## Si(100)-(2×1) with one OH and one H coadsorbed on each dimer in a non-alternating arrangement along the row, Cl atom (bonded to Sn; Cl-Sn 2.34 Å) of intact adsorbed SnCl4, coverage 0.85 × 10¹⁴ cm⁻²
r²SCAN+rVV10 results
remark: the surface is metastable, as it has a lower form; at best metastable, as a reacted form is lower
height along the surface normal, measured from the adsorbate-free slab's topmost heavy atom: 3.8 angstrom

## clean GaAs(110) slab, F atom (bonded to C; F-C 1.40 Å; one of 2 alike) of intact adsorbed hexafluorobutadiene, coverage 0.74 × 10¹⁴ cm⁻²
r²SCAN+rVV10 results
height along the surface normal, measured from the adsorbate-free slab's topmost heavy atom: 1.4 angstrom

## bare (010) face of beta-Ga2O3, Cl atom (in Cl4Ta; bonded to Ta, and to Ga of the surface; Cl-Ta 2.40 Å, Cl-surface Ga 2.36 Å; one of 2 alike) of reacted TaCl5 (split into Cl4Ta (on Ga and O) and Cl (on Ga)), coverage 0.73 × 10¹⁴ cm⁻²
r²SCAN+rVV10 results
remark: the surface is metastable, as it has a lower form; other products may be lower
height along the surface normal, measured from the adsorbate-free slab's topmost heavy atom: 2.0 angstrom

## clean TiN(100) slab, C atom (bonded to H and 2 C; one of 2 alike) of intact adsorbed CoCp(CO)2, coverage 0.86 × 10¹⁴ cm⁻²
r²SCAN+rVV10 results
remark: partly dissociated, with a bond stretched by over 18%
height along the surface normal, measured from the adsorbate-free slab's topmost heavy atom: 2.6 angstrom

## bare (0001) face of beta-Si3N4, Cl atom (in Cl4Si2; bonded to Si, and to Si of the surface; Cl-Si 2.22 Å, Cl-surface Si 2.33 Å) of reacted Si2Cl6 (split into Cl4Si2 (on N and Si) and 2 × Cl (on Si)), coverage 0.67 × 10¹⁴ cm⁻²
r²SCAN+rVV10 results
remark: the surface is metastable, as it has a lower form; other products may be lower
height along the surface normal, measured from the adsorbate-free slab's topmost heavy atom: 1.6 angstrom

## clean monoclinic HfO2(001) slab, Cl atom (bonded to 2 Hf of the surface; Cl-surface Hf 2.51 to 2.79 Å) of reacted Si2Cl6 (split into Cl4Si2 (on O) and 2 × Cl (on Hf)), coverage 0.95 × 10¹⁴ cm⁻²
r²SCAN+rVV10 results
remark: the surface is metastable, as it has a lower form; other products may be lower
height along the surface normal, measured from the adsorbate-free slab's topmost heavy atom: 0.2 angstrom

## clean α-Al2O3(0001), Br atom (bonded to Ti, and to Al of the surface; Br-Ti 2.77 Å, Br-surface Al 2.39 Å; one of 2 alike) of intact adsorbed TiBr4, coverage 0.73 × 10¹⁴ cm⁻²
r²SCAN+rVV10 results
remark: partly dissociated, with a bond stretched by over 18%
height along the surface normal, measured from the adsorbate-free slab's topmost heavy atom: 2.5 angstrom

## bare Mo(110), C atom (bonded to H, C and 2 Co, and to 3 Mo of the surface) of intact adsorbed dicobalt hexacarbonyl tert-butylacetylene, coverage 0.65 per nm²
r²SCAN+rVV10 results
remark: partly dissociated, with a bond stretched by over 18%
height along the surface normal, measured from the adsorbate-free slab's topmost heavy atom: 1.8 angstrom

## clean MgO(100) slab, Cl atom (bonded to Si, and to Mg of the surface; Cl-Si 2.29 Å, Cl-surface Mg 2.49 Å; one of 2 alike) of intact adsorbed SiHCl3, coverage 0.71 × 10¹⁴ cm⁻²
r²SCAN+rVV10 results
remark: a bond of the surface opens
height along the surface normal, measured from the adsorbate-free slab's topmost heavy atom: 2.6 angstrom

## clean monoclinic ZrO2(-111) slab, F atom (bonded to C; F-C 1.31 Å; one of 2 alike) of intact adsorbed hexafluorobutadiene, coverage 0.75 × 10¹⁴ cm⁻²
r²SCAN+rVV10 results
remark: at best metastable, as a reacted form is lower
height along the surface normal, measured from the adsorbate-free slab's topmost heavy atom: 3.5 angstrom

## bare wurtzite ZnO(10-10), Cl atom (bonded to 2 Zn of the surface; Cl-surface Zn 2.20 to 2.52 Å) of the adsorbed product of the step TiCl3* → TiCl2* + Cl* (earlier: TiCl4 dissociates at its bond to Cl), coverage 0.75 per nm²
r²SCAN+rVV10 results
remark: the product may have lower forms
height along the surface normal, measured from the adsorbate-free slab's topmost heavy atom: 1.9 angstrom